Calculated properties

Calculations on AuBrCs2 (R3m) with HSE06 yield a calculated electronic band gap of 3.32 eV.
With CAM-B3LYP, we obtain for Cs2Li2SSe (P4mm) a calculated minimum direct band gap of 6.212 eV.